Within r²SCAN+rVV10, a surface Cu atom (bonded to O; 1.0 Å below the adsorbate-free surface's top heavy atom; one of 3 alike) beside reacted SiH2(NHtBu)2 (split into C8H21N2Si (on Cu and O) and OH (with O from the slab, with no bond to the surface)) on bare Cu2O(111) (coverage 0.81 per nm²) (remark: another termination may be more stable; the surface is metastable, as it has a lower form; includes a rearrangement of the slab; other products may be lower) is found to have a d(Cu–O) of 1.91 Å.
A Cu atom (in C5HCuF6O2; bonded to 2 O, and to 3 Si of the surface) of the adsorbed product of the step Si-H* + Cu(hfac)2 → Si-Cu(hfac)* + Hhfac on Si(100)-(2×1), with one H on each dimer atom (coverage 0.85 per nm²) was studied in r²SCAN+rVV10 (remark: the product may have lower forms), where its d(Cu–O) equals 1.97 Å, its minimum adsorbate–substrate bond length d(Cu–Si) equals 2.25 Å, its d_max(Cu–Si) to the surface equals 2.64 Å and its perpendicular height above the outermost heavy atom of the adsorbate-free substrate equals 1.1 Å.